Simulation summary

BiSbSeTe2 (R3m, No. 160), ultrathin sheet, 2 layers thick
functional: LDA
remark: doubtful
E_vac − E_VBM: 5.14 eV

Hf4CN3 (I4/mmm, No. 139), neutral V_Hf (next to 2 C and 4 N), periodic cell with 32 atoms
functional: PBEsol
average DOS within approximately ±0.4 eV of the Fermi level: 0.212 states/eV per atom

AlMo2Li3O6 (C2/m, No. 12), (100) slab, 4.5 Å thin film
functional: PBE
average DOS within approximately ±0.2 eV of the Fermi level: 0.705 states/eV per atom

TiNbSi2 (Cmmm), (010) surface, 9.0 Å film
functional: PBEsol
average DOS within approximately ±0.2 eV of the Fermi level: 0.694 states/eV per atom

ordered Ge0.5SiSn0.5C (P3m1, No. 156), (11-20) slab, 7.1 Å thin film
functional: PBE
E_vac − E_VBM: 4.35 eV

GaBAs2 (P-4m2, No. 115), Te_B, on 1 of 8 sublattice sites
functional: PBE
a-axis lattice constant: 3.826 angstrom
unit cell dimension c: 5.379 angstrom
average of the 4 shortest interatomic distances from the doping site: 2.784 angstrom
ΔV_atom/V_atom: 5.799 %

FeMnNi2 (P4/mmm, No. 123), (110) slab, 5.6 Å thin film
functional: PET-OMat-S (machine-learned potential)
surface energy: 2.16 J/m²

titanium ditelluride, Sb_Ti in a sheet, 8.33% Sb-doped
functional: LDA
thickness t measured between outermost atomic centres: 3.491 angstrom
average of the 6 shortest interatomic distances from the doping site: 2.930 angstrom
per-atom area change ΔA/A_0: 3.458 %